- amorphous SiO₂ after drying, with exposed, strained Si and a free OH coverage of 1.4 per nm², reaction SiHCl3 → SiCl3* + H*, 1.45 nm² supercell, gas pressure 10 Pa: transition-state theory on rev-vdW-DF2//r²SCAN+rVV10 (remark: this method missed its lab check on sticking probabilities; one patch of a glass that a learned potential made; the product can fall back, so it assumes a further step that takes 1 s; the slab has a lower form) log₁₀ of the net reaction rate per surface site (s⁻¹) at 150 °C, side reactions ignored -3.3, log₁₀ of the net reaction rate per surface site (s⁻¹) at 250 °C, side reactions ignored -2.8, log₁₀ of the net reaction rate per surface site (s⁻¹) at 350 °C, side reactions ignored -2.5, log₁₀ of the net reaction rate per surface site (s⁻¹) at 450 °C, side reactions ignored -3.5
- bare monoclinic HfO2(-111), intact adsorbed TiCl4, coverage 0.76 per nm²: r²SCAN on r²SCAN+rVV10 geometries adsorbate-induced VL shift vs. the surface before adsorption 0.41 eV
- intermetallic Ta₂Be (No. 140), at the r2SCAN equilibrium geometry: DFT (r2SCAN) Sharvin conductance per unit area through the (001) plane 0.719 ×10¹⁵ S/m², Sharvin conductance per unit area through the (100) plane 0.548 ×10¹⁵ S/m², Sharvin conductance per unit area through the (110) plane 0.571 ×10¹⁵ S/m², Sharvin conductance per unit area through the (101) plane 0.686 ×10¹⁵ S/m², Sharvin conductance per unit area through the (111) plane 0.664 ×10¹⁵ S/m²
- AlMe3 adsorbed on bare Ru(10-10), coverage 1.09 per nm², intact: r²SCAN+rVV10 (remark: partly dissociated, with a bond stretched by over 18%; at best metastable, as a reacted form is lower in r2SCAN+rVV10) distortion energy of the surface on adsorption 0.15 eV, adsorbate contribution to the deformation energy 3.12 eV, interaction energy of the deformed adsorbate and surface -6.22 eV, ΔEc,nl on adsorption (nonlocal dispersion term) -0.59 eV
- silylation channel of the gas-phase AlF₃ + SiH₄ reaction leading to Al(SiH₃)F₂ + HF: ωB97M-V//ωB97X-D3(BJ) Eckart transmission coefficient for the highest-energy transition state at 100 °C 1, Eckart transmission coefficient for the highest-energy transition state at 200 °C 1, Eckart transmission coefficient for the highest-energy transition state at 300 °C 1, Eckart transmission coefficient for the highest-energy transition state at 400 °C 1
- O-covered TiN(111) (1 ML O in the sites the next N layer would occupy), 1/3 of the O carrying H, reaction O-H* + MoOF4 → O-MoOF3* + HF, 0.93 nm² supercell, gas pressure 10 Pa: transition-state theory on rev-vdW-DF2//r²SCAN+rVV10 (remark: this method missed its lab check on sticking probabilities; crowded by its periodic images; the adsorbed molecule is an ion; with estimated vibrations) log₁₀ of the net reaction rate per surface site (s⁻¹) at 150 °C, side reactions ignored 4.3, log₁₀ of the net reaction rate per surface site (s⁻¹) at 250 °C, side reactions ignored 4.2, log₁₀ of the net reaction rate per surface site (s⁻¹) at 350 °C, side reactions ignored 4.2, log₁₀ of the net reaction rate per surface site (s⁻¹) at 450 °C, side reactions ignored 4.1
- atomic F(ads) layer on ZrSi₂(021) (Si-term., c < a < b), lateral cell area: 0.92 nm²: optB88-vdW//rev-vdW-DF2 (remark: not checked against measurements; lies above a mixture of thinner and denser layers in rev-vdW-DF2) E_form per adsorbate (mean, 4.4 nm⁻², F₂(g) reference) -4.11 eV
- indium gallium zinc oxide (No. 10), P atom occupying an O lattice site (PO), Ga and Zn ordered in rows, charge -1, on the O site with 1 Zn at 1.98 Å and 3 In at 2.15 to 2.17 Å, atom: O with 2 Ga at 1.95 Å and 2 Zn at 2.00 to 2.07 Å, 4.2 Å from the defect: PBEsol ΔSCF on r²SCAN geometries (remark: such values missed their lab check) O 1s binding energy shift with respect to the corresponding site in the pristine bulk -0.04 eV, O 1s BE shift referenced to the mean over O sites in the pristine host 0.23 eV
- tetragonal (P42/nmc) Hf0.25Zr0.75O2 with Ge on 3.12% of the cation sites, stress-free, one quasi-random Zr24Hf7GeO64 cell: hybrid DFT (HSE06) (remark: not checked against measurements) one third of the trace of the optical dielectric tensor 4.65
- InN(10-10) clean surface, neutral O atom on N's site, lateral cell area of 1.61 nm²: r²SCAN+rVV10 (remark: this method missed its lab check) E_seg (layer 6 → top layer), negative if favorable -0.82 eV, segregation energy from the 6th to the 2nd atomic layer, negative if favorable 0.13 eV, E(layer 3) − E(layer 6) -0.27 eV, segregation energy to the 4th atomic layer from the 6th (negative = energetically favored) 0.00 eV
- bare α-Al2O3(0001), surface Al atom (bonded to 3 O, and to F of the adsorbate; 0.2 Å above the adsorbate-free surface's top heavy atom) beside intact adsorbed SF6, coverage 0.73 per nm²: r²SCAN ΔSCF on r²SCAN+rVV10 geometries (remark: its lab check passed, but had no case like this) ΔBE(Al 2p3/2) vs. the substrate peak 0.36 eV, Al 2p3/2 CLS in the initial-state approximation, relative to the substrate peak -0.11 eV, final-state contribution to the Al 2p3/2 core-level shift relative to the substrate peak 0.47 eV
- reaction Mo(NH3)(Cp)* → Mo(Cp)* + NH3* on Mo/N-terminated β-Mo2N(001): harmonic transition-state theory on optB88-vdW//rev-vdW-DF2 (remark: the same calculation in rev-vdW-DF2 missed its lab check on barriers) log10 of the forward rate coefficient in s⁻¹ at 200 °C 12.5, log10 of the forward rate coefficient in s⁻¹ at 300 °C 12.7, log10 of the forward rate coefficient in s⁻¹ at 400 °C 12.8